First-principles data

compound  symmetry  functional  m*_DOS (electrons) [m_0]  effective conduction band density of states (300 K) [cm^-3]  energy separation to the next conduction band of the same spin [eV]  exchange splitting between the conduction band minima of the two spin channels [eV]  hole DOS effective mass [m_0]  N_v at room temperature [cm^-3]
Cs3CeY2Se6  No. 12  r²SCAN+rVV10  0.93  2.2e+19  0.16  0.05  20  2.2e+21